DFT results

PET-MAD-S 1.6+D3(BJ) (machine-learned potential) gives Ga2IBr (space group C2/m) ((001) in-plane biaxial strain of -2.4%, no out-of-plane cell relaxation) a strain energy Es of 7.415 meV atom⁻¹ and an average in-plane stress (tensile positive) of -1.541 GPa.

PET-OMat-S (machine-learned potential) predicts that TaRuCo2 (space group I4/mmm) (biaxially strained by -0.8% in the (001) plane) has a strain energy Es of 2.114 meV atom⁻¹ and an average in-plane stress (tensile positive) of -3.286 GPa.